DFT results

Within HSEsol, Ca2IrAgC (P4/mmm) is found to have a density of states within about 0.2 eV of the Fermi level of 0.332 states/eV per atom.
Within LDA, VTa (P4/nmm) (lattice parameters set to VW values) is found to have a density of states within about 0.2 eV of the Fermi level of 1.343 states/eV per atom and a mean Fermi velocity of 4.402 10⁵ m/s.
Within HLE17, MnCo4Tl2In (Pmmm) is found to have a density of states within about 0.2 eV of the Fermi level of 0.802 states/eV per atom, a spin polarisation near the Fermi level of -62.42 % and a largest spin moment on one atom of 3.902 μB.
NiAuSn4 (P4/mmm) was studied in PBEsol, where its density of states within about 0.2 eV of the Fermi level equals 0.405 states/eV per atom, its shear modulus (Hill average) equals 12.98 GPa, its Young's modulus (Hill average) equals 37.05 GPa, its elastic constant C11 equals 108.3 GPa, its elastic constant C12 equals 77.97 GPa and its elastic constant C13 equals 67.95 GPa.
Ga4N2PAs (R3m) was studied in PBEsol, where its density of states within about 0.2 eV of the Fermi level equals 0.100 states/eV per atom.
YCuAl (P-62m) was studied in LDA, where its density of states within about 0.2 eV of the Fermi level equals 0.524 states/eV per atom.
Within optB88-vdW, LaCo (R-3m) is found to have a density of states within about 0.2 eV of the Fermi level of 1.606 states/eV per atom and a mean Fermi velocity of 1.631 10⁵ m/s.
osmium dioxide (OsO2) (P42/mnm) (sheared by +3.6% between the [110] and [001] axes) was studied in LDA, where its density of states within about 0.2 eV of the Fermi level equals 0.531 states/eV per atom.
Zr4Al3 (P6/mmm) was studied in PBEsol, where its density of states within about 0.2 eV of the Fermi level equals 0.591 states/eV per atom.
NbW2Mo3 (Amm2) was studied in BEEF-vdW, where its density of states within about 0.2 eV of the Fermi level equals 0.494 states/eV per atom.
NiAu2CuSn2 (Immm) (+0.75% uniaxial strain along [001]) was studied in OFR2, where its density of states within about 0.2 eV of the Fermi level equals 0.435 states/eV per atom.
Within LDA, Ca4MgAg (P4/mmm) is found to have a density of states within about 0.2 eV of the Fermi level of 0.928 states/eV per atom.
Within optB88-vdW, C49 hafnium digermanide (-4.5% biaxial strain parallel to (010)) is found to have a density of states within about 0.2 eV of the Fermi level of 0.297 states/eV per atom, an energy relative to the unstrained cell of 55.51 meV/atom and a mean in-plane stress, positive in tension of -11.45 GPa.
YZrIr2Al (I-4m2) (+2.4% uniaxial strain along [001]) was studied in LDA (VWN), where its density of states within about 0.2 eV of the Fermi level equals 0.715 states/eV per atom.
calcium diazenide (CaN2) (I4/mmm) was studied in HSE06, where its density of states within about 0.2 eV of the Fermi level equals 0.336 states/eV per atom and its mean Fermi velocity equals 6.873 10⁵ m/s.
CsTcF6 (Fm-3m) was studied in MS1, where its density of states within about 0.2 eV of the Fermi level equals 2.089 states/eV per atom.